compound & symmetry & case & functional & remark & result \\
\hline
TiNb3C2N2 & #139 & Sb replacing Nb (next to 2 C and 4 N), 1 of 12 replaced & r²SCAN+SOC & - & density of states within about 0.4 eV of the Fermi energy 0.375 states/eV per atom \\
K2SCl4Br2 & #87 & (101) slab, d_slab = 11.3 Å & MS1 & - & theoretical E_g^dir 2.272 eV \\
FePd7 & I4/mmm & neutral Pd vacancy (next to 2 Fe and 10 Pd), 32-atom cell, Fe-rich & r²SCAN & - & energy of formation 1.32 eV \\
yttrium niobium nitride (YNbN2) & #62 & (010) slab, d_slab = 8.1 Å & GGA-PBEsol & - & density of states within about 0.2 eV of the Fermi energy 0.409 states/eV per atom \\
intermetallic Yb3Pt4 & #148 & neutral Pt vacancy (site 2 of 3), 28-atom simulation cell, Yb-rich chemical potentials & PET-OMat-S (machine-learned potential) & - & energy of formation -0.47 eV \\
intermetallic Ca2Pt3Cu & #166 & neutral Ca vacancy, 24-atom supercell, referenced to the pure elements & GGA-PBEsol & - & energy of formation 2.41 eV \\
K3DyV2O8 & P-3m1 & - & r²SCAN & not the ground state & largest local spin magnetic moment μ_spin 4.902 μB \\
scandium hafnium nitride (ScHf3N4) & #221 & neutral N vacancy (next to 6 Hf), 32-atom supercell, referenced to the pure elements & r²SCAN+D3(BJ) & - & energy of formation 3.98 eV \\
CsCl-type RuSi & Pm-3m & Re substituting for Si, 1 in 16 & PBEsol+SOC & doubtful: the run may have ended in a false, metastable or unconverged electronic or spin state & density of states within about 0.4 eV of the Fermi energy 0.361 states/eV per atom; total magnetic moment per cell 0.001 μB; largest local spin magnetic moment μ_spin 0.003 μB \\
intermetallic BaGa3Al4 & #123 & neutral interstitial H atom, 32 atoms/cell & r²SCAN+SOC & - & density of states within about 0.4 eV of the Fermi energy 0.217 states/eV per atom \\
sodium nickelate (NaNiO2) & #14 & (010) slab, d_slab = 4.5 Å & r²SCAN+rVV10 & - & largest local spin magnetic moment μ_spin 1.161 μB \\
intermetallic Pd2Ag7 & #162 & (10-10) slab, d_slab = 17.0 Å & EAM (force field) & - & surface energy 1.25 J/m2 \\